Computed values

Compound; System; Method; Remark; Sublimation enthalpy at 298 K [kJ/mol]
solid Mg(C2H12B2N)2(thf) (C2H12B2N has SMILES [BH3-][N+]([BH3-])(C)C); molecular crystal, space group Cc, Z = 2 per primitive cell; r2SCAN-D4//rev-vdW-DF2; the same calculation in rev-vdW-DF2 missed its lab check on differences between like compounds; 100.1
sublimation Al2(C7H17N2O)2(Me)4(s) → Al2(C7H17N2O)2(Me)4(g) (C7H17N2O has SMILES CN(C)CC([O-])CN(C)C); molecular crystal, s.g. P-1, 1 formula unit per primitive cell, hypothetical, indium-analogue packing, disorder resolved into an ordered model; rev-vdW-DF2; "this method missed its lab check on differences between like compounds; this functional's sublimation energies depend on the pseudopotentials"; 130.3